We ran r²SCAN on Ni3Y2Si2 (space group #12) (remark: metallic, and in good metals electrons carry most of the heat) and found that its Pugh's ratio B/G is 2.09, its longitudinal elastic wave velocity (vl) is 5.67 km/s, its transverse wave speed cT is 3.06 km/s, its average speed of sound is 3.42 km/s, its Debye temperature θD is 403 K and its minimum lattice thermal conductivity is 1.0 W/(m K). When NaSn2(PO4)3 (space group R-3) is calculated with r²SCAN, the Pugh's ratio B/G is 1.32, the longitudinal elastic wave velocity (vl) is 5.73 km/s, the transverse wave speed cT is 3.52 km/s, the average speed of sound is 3.88 km/s, the Debye temperature θD is 488 K and the minimum lattice thermal conductivity is 1.3 W/(m K). When CaTi3O7 (space group Pnma) is calculated with r²SCAN, the Pugh's ratio B/G is 1.17, the longitudinal elastic wave velocity (vl) is 5.48 km/s, the transverse wave speed cT is 3.46 km/s, the average speed of sound is 3.81 km/s, the Debye temperature θD is 479 K and the minimum lattice thermal conductivity is 1.2 W/(m K). When K2B4O5(OH)4·H2O (space group #2) is calculated with r²SCAN, the Pugh's ratio B/G is 2.36, the longitudinal elastic wave velocity (vl) is 4.96 km/s, the transverse wave speed cT is 2.58 km/s, the average speed of sound is 2.89 km/s, the Debye temperature θD is 397 K and the minimum lattice thermal conductivity is 1.2 W/(m K). We ran r²SCAN+rVV10 on TaMnS4 (space group #10) (remark: metallic, and in good metals electrons carry most of the heat) and found that its Pugh's ratio B/G is 1.83, its longitudinal elastic wave velocity (vl) is 3.51 km/s, its transverse wave speed cT is 1.97 km/s, its average speed of sound is 2.20 km/s, its Debye temperature θD is 241 K and its minimum lattice thermal conductivity is 0.56 W/(m K). When Al2SrSi2 (space group #62) is calculated with r²SCAN (remark: metallic, and in good metals electrons carry most of the heat), the Pugh's ratio B/G is 1.92, the longitudinal elastic wave velocity (vl) is 6.10 km/s, the transverse wave speed cT is 3.38 km/s, the average speed of sound is 3.77 km/s, the Debye temperature θD is 399 K and the minimum lattice thermal conductivity is 0.91 W/(m K). We ran r²SCAN on SnRu2Mg2Ge (space group #99) (remark: metallic, and in good metals electrons carry most of the heat) and found that its Pugh's ratio B/G is 1.99, its longitudinal elastic wave velocity (vl) is 4.68 km/s, its transverse wave speed cT is 2.57 km/s, its average speed of sound is 2.86 km/s, its Debye temperature θD is 321 K and its minimum lattice thermal conductivity is 0.78 W/(m K). When Ga2ScY3 (space group #72) is calculated with r²SCAN (remark: metallic, and in good metals electrons carry most of the heat), the Pugh's ratio B/G is 1.66, the longitudinal elastic wave velocity (vl) is 4.71 km/s, the transverse wave speed cT is 2.72 km/s, the average speed of sound is 3.02 km/s, the Debye temperature θD is 306 K and the minimum lattice thermal conductivity is 0.65 W/(m K). We ran r²SCAN on MnWB2 (space group #38) (remark: metallic, and in good metals electrons carry most of the heat) and found that its Pugh's ratio B/G is 1.38, its longitudinal elastic wave velocity (vl) is 6.93 km/s, its transverse wave speed cT is 4.20 km/s, its average speed of sound is 4.64 km/s, its Debye temperature θD is 651 K and its minimum lattice thermal conductivity is 1.9 W/(m K). When PtIr2RhLa6 (space group #146) is calculated with r²SCAN (remark: metallic, and in good metals electrons carry most of the heat), the Pugh's ratio B/G is 2.65, the longitudinal elastic wave velocity (vl) is 2.98 km/s, the transverse wave speed cT is 1.50 km/s, the average speed of sound is 1.68 km/s, the Debye temperature θD is 160 K and the minimum lattice thermal conductivity is 0.34 W/(m K). When Zn3AuIr2Y3 (space group #189) is calculated with r²SCAN (remark: metallic, and in good metals electrons carry most of the heat), the Pugh's ratio B/G is 2.78, the longitudinal elastic wave velocity (vl) is 4.04 km/s, the transverse wave speed cT is 1.99 km/s, the average speed of sound is 2.23 km/s, the Debye temperature θD is 248 K and the minimum lattice thermal conductivity is 0.62 W/(m K). When ZnAu4Sc2Ca (space group #166) is calculated with r²SCAN (remark: metallic, and in good metals electrons carry most of the heat), the Pugh's ratio B/G is 4.11, the longitudinal elastic wave velocity (vl) is 2.75 km/s, the transverse wave speed cT is 1.18 km/s, the average speed of sound is 1.33 km/s, the Debye temperature θD is 147 K and the minimum lattice thermal conductivity is 0.39 W/(m K). We ran r²SCAN+U on NiCoTeO6 (space group P42nm) and found that its Pugh's ratio B/G is 1.95, its longitudinal elastic wave velocity (vl) is 7.25 km/s, its transverse wave speed cT is 4.00 km/s, its average speed of sound is 4.46 km/s, its Debye temperature θD is 616 K and its minimum lattice thermal conductivity is 1.8 W/(m K). We ran r²SCAN on FeLa2B10 (space group #55) (remark: metallic, and in good metals electrons carry most of the heat) and found that its Pugh's ratio B/G is 1.15, its longitudinal elastic wave velocity (vl) is 8.59 km/s, its transverse wave speed cT is 5.45 km/s, its average speed of sound is 6.00 km/s, its Debye temperature θD is 815 K and its minimum lattice thermal conductivity is 2.3 W/(m K). We ran r²SCAN on m-MgB12C2 and found that its Pugh's ratio B/G is 1.15, its longitudinal elastic wave velocity (vl) is 13.8 km/s, its transverse wave speed cT is 8.76 km/s, its average speed of sound is 9.64 km/s, its Debye temperature θD is 1473 K and its minimum lattice thermal conductivity is 4.6 W/(m K). When Rh3Mg2P (space group #166) is calculated with r²SCAN (remark: metallic, and in good metals electrons carry most of the heat), the Pugh's ratio B/G is 2.29, the longitudinal elastic wave velocity (vl) is 6.00 km/s, the transverse wave speed cT is 3.15 km/s, the average speed of sound is 3.52 km/s, the Debye temperature θD is 426 K and the minimum lattice thermal conductivity is 1.1 W/(m K).